Computed values

1. iridium molybdenum oxide (IrMoO5) [Amm2]: DFT-PBEsol (remark: doubtful: the average over energy may be far from the value at the Fermi level itself, and can even change the other way) density of states within about 0.4 eV of the Fermi level 0.359 states/eV per atom